| Compound | Case | Functional | Remark | Result |
|---|---|---|---|---|
| amine-functionalized monoclinic HfO2(001) bearing 3.8 bridging NH2 and 3.8 bridging OH groups per square nanometer | reaction N-H* + RuO4 → N-RuO3(OH)* (with one of the surface's N pulled off it and onto the Ru in the product's settled form), slab cell with a surface area of 1.06 nm² | rev-vdW-DF2//r²SCAN+rVV10 | not checked against measurements; the slab has a lower form | reaction energy from the separated reactants to the adsorbed products, with the surface annealed -0.69 eV |
| W (110), bare | reaction MoO2(acac)2 → MoO(acac)2* + O* (MoO2(acac)2 = bis(acetylacetonato)dioxomolybdenum) at a full inhibitor layer of acetic acid (bound by AcOH → C2H3O2* + ½ H2; 7.4 per nm²), less one molecule per cell,, slab cell with a surface area of 1.48 nm² | rev-vdW-DF2//r²SCAN+rVV10 | not checked against measurements; the inhibitors move aside, over an unknown barrier | reaction energy with the products still adsorbed, referenced to the separated reactants -0.76 eV |
| a-SiO2 (4.1 OH/nm²) | reaction O-[C3H9Si]* + Co(iPr-amd)2 → O-Co(iPr-amd)* + [C3H9Si]iPr-amd (Co(iPr-amd)2 = bis(N,N'-diisopropylacetamidinato)cobalt) at a full inhibitor layer of (dimethylamino)trimethylsilane (bound by SiMe3(NMe2) + H* → SiC3H9* + C2H7N; 2.8 per nm²), less one molecule per cell,, slab cell with a surface area of 1.45 nm² | rev-vdW-DF2//r²SCAN+rVV10 | not checked against measurements; one patch of a glass that a learned potential made; the slab has a lower form | reaction energy with the products still adsorbed, referenced to the separated reactants 2.09 eV |
| wurtzite-type CoO(0001) surface with a bridging OH coverage of 5.7 nm⁻² (model of the native oxide of Co) | reaction O-H* + MoO2Cl2 → O-MoO2Cl* + HCl at a full inhibitor layer of 3-hexyne (bound by hexyne + H* → C6H11*; 2.8 per nm²), less one molecule per cell,, slab cell with a surface area of 1.40 nm² | rev-vdW-DF2//r²SCAN+rVV10 | not checked against measurements; other bonds change too; this method nearly closes the oxide's gap | reaction energy with the products still adsorbed, referenced to the separated reactants -1.67 eV; E(separated products) − E(separated reactants) -1.67 eV |
| bare TiN(100) | reaction RuCpEt(CO)2 → Ru(C5H5)Et(CO)* + CO* (RuCpEt(CO)2 = dicarbonyl(cyclopentadienyl)(ethyl)ruthenium) at a full inhibitor layer of bis(dimethylamino)dimethylsilane (bound by SiMe2(NMe2)2 → SiC4H12N* + C2H6N*; 1.1 per nm²), 1.78 nm² cell | optB88-vdW//r²SCAN+rVV10 | not checked against measurements; its electronic state is in doubt | reaction energy with the products still adsorbed, referenced to the separated reactants 0.18 eV |
| bare Ru(0001) | reaction Ru(EtCp)2 → C14H17Ru* + H* (by C-H scission; Ru(EtCp)2 = bis(ethylcyclopentadienyl)ruthenium) at a full inhibitor layer of 1-hexene (bound by BuCHCH2 → C6H11* + ½ H2; 4.4 per nm²), less one molecule per cell,, 1.57 nm² cell | optB88-vdW//r²SCAN+rVV10 | not checked against measurements | reaction energy with the products still adsorbed, referenced to the separated reactants -0.93 eV |
| Cu (100), bare | reaction Ru(tmm)(CO)3 → Ru(tmm)(CO)2* + CO* (Ru(tmm)(CO)3 = tricarbonyl(trimethylenemethane)ruthenium) at a full inhibitor layer of aniline (bound by aniline → C6H6N* + ½ H2; 3.9 per nm²), slab cell with a surface area of 1.01 nm² | rev-vdW-DF2//r²SCAN+rVV10 | not checked against measurements; a surface atom is drawn up, over an unknown barrier | reaction energy with the products still adsorbed, referenced to the separated reactants 1.91 eV |